## β-lead dioxide, biaxial ε_∥ = +1.5%, (110) plane
DFT (r2SCAN) results
elastic strain energy: 7.258 meV atom⁻¹
mean in-plane stress (negative in compression): 5.308 GPa

## ThNF (R-3m), +1.5% biaxial strain in the (0001) plane
SevenNet-0 (machine-learned potential) results
elastic strain energy: 5.363 meV atom⁻¹
mean in-plane stress (negative in compression): 3.532 GPa

## BaCaAg2As2 (P-3m1), +2% biaxial strain in the (11-20) plane
DFT (r2SCAN) results
elastic strain energy: 6.205 meV atom⁻¹
mean in-plane stress (negative in compression): 1.917 GPa

## K2HfH6 (P-62m, no. 189), biaxial ε_∥ = +0.5%, (0001) plane
PET-MAD-S 1.6 (machine-learned potential) results
elastic strain energy: 0.180 meV atom⁻¹
mean in-plane stress (negative in compression): 0.463 GPa

## gamma-silicon nitride, +0.8% [001] uniaxial strain
DFT (r2SCAN) results
elastic strain energy: 0.748 meV atom⁻¹
longitudinal stress in uniaxial tension (+) or compression (−): 3.671 GPa

## GaAl3N4 (Amm2), -0.5% biaxial strain in the (001) plane
DFT (PBEsol) results
elastic strain energy: 0.484 meV atom⁻¹
mean in-plane stress (negative in compression): -1.370 GPa

## zirconium disulfide (R-3m, no. 166), +1% biaxial strain in (0001), no Poisson relaxation
PET-OMAD-S+D3(BJ) (machine-learned potential) results
elastic strain energy: 2.090 meV atom⁻¹
mean in-plane stress (negative in compression): 1.595 GPa

## CaSnTe2 (P4/mmm, no. 123), biaxial ε_∥ = -4.5%, (001) plane
revTPSS results
elastic strain energy: 55.66 meV atom⁻¹
mean in-plane stress (negative in compression): -6.932 GPa

## alpha-B (R-3m), -1.5% uniaxial strain along [11-20]
DFT (r2SCAN) results
elastic strain energy: 2.396 meV atom⁻¹
longitudinal stress in uniaxial tension (+) or compression (−): -7.079 GPa

## Li4OBr2 (I4/mmm, no. 139), under uniaxial strain of +2.25% in the [110] direction, other dimensions fixed
DFT (PBEsol) results
elastic strain energy: 1.742 meV atom⁻¹
longitudinal stress in uniaxial tension (+) or compression (−): 1.646 GPa

## KMgPCl6 (P312, no. 149), biaxial ε_∥ = +2.4%, (10-10) plane
DFT (PBEsol) results
elastic strain energy: 2.709 meV atom⁻¹
mean in-plane stress (negative in compression): 0.653 GPa

## CdZnTe2 (Pmm2, no. 25), biaxial ε_∥ = +2%, (001) plane
DFT-LDA results
elastic strain energy: 3.964 meV atom⁻¹
mean in-plane stress (negative in compression): 1.045 GPa